DFT results

When neutral interstitial Cu in Cs2SbSnH (P-1, no. 2) (30-atom cell, from the pure elements) is calculated with r2SCAN+D3(BJ)-ATM (remark: doubtful: it includes the strain energy of another functional's geometry), the ΔEf is 1.5 eV. We ran EV93 on a (100)-oriented Ag3Te surface (I4/mmm, no. 139) (4.3 Å film) and found that its VBM depth below vacuum is 3.6 eV. We ran r2SCAN+rVV10 on neutral Ti on the Nb site in Co3NbTi2 (Imma, no. 74) (24-atom cell, from the pure elements) and found that its ΔEf is -0.3 eV. When a (11-20)-oriented ordered AlP0.4As0.2Sb0.4 surface (R3m, no. 160) (4.1 Å film) is calculated with HSE06, the E_vac − E_CBM is 3.5 eV. We ran r2SCAN on In on the Al site in AlMoV6 (Pm-3, no. 200) (1 in 4) and found that its length of lattice vector a is 4.816 Å, its ⟨d⟩ from the doped site to its 12 NNs is 2.758 Å and its ΔV_atom/V_atom is 1.225 %. We ran HSEsol on a (110)-oriented vacancy-ordered double perovskite caesium zirconium chloride surface (14.6 Å film) and found that its E_vac − E_CBM is 3.2 eV. When PdRhY2 (Fm-3m, no. 225) is calculated with HSE06, the N(E) within ~0.2 eV of EF is 0.420 states/eV per atom and the ⟨vF⟩ is 8.024 10⁵ m/s. When Pt on the Ru site (site 1 of 2) in ordered Hf0.5Zr2.5Ru2 (P4/mmm, no. 123) (25% Pt) is calculated with LDA (VWN), the N(E) within ~0.4 eV of EF is 0.733 states/eV per atom. We ran SevenNet-0 (machine-learned potential) on RhTa (P4/nmm, no. 129) and found that its atomic volume is 17 A^3/atom. When a (101)-oriented Al2CuNi3 surface (P4/mmm, no. 123) (8.2 Å film) is calculated with r2SCAN, the electron work function is 4.2 eV. When Ca substituting for Mg in akimotoite (MgSiO3) (R-3) (1 in 8) is calculated with MS-PBEl, the ΔE_sub is 0.5 eV. We ran r2SCAN on a (11-20)-oriented Mo2CSi surface (P-6m2, no. 187) (8.9 Å film) and found that its surface formation energy is 2.5 J m-2. When a neutral S-site vacancy (next to 2 Al and 1 Ga) in a sheet of AlGaS3 (20-atom cell) is calculated with LDA (remark: doubtful), the E_vac − E_CBM is 4.3 eV. When a (100) surface slab of BiInS2 (about 12 Å thick (on the ordered crystal's own axes), with O for the outermost S) is calculated with r2SCAN (remark: doubtful), the electron work function is 4.0 eV. When InSc2LuYN5 (C2, no. 5) is calculated with r2SCAN, the E_form is -1.7 eV atom⁻¹. When neutral Sc on the Y site in Sc2Y2O (P4/mmm, no. 123) (30-atom cell) is calculated with rev-vdW-DF2, the N(E) within ~0.4 eV of EF is 1.161 states/eV per atom.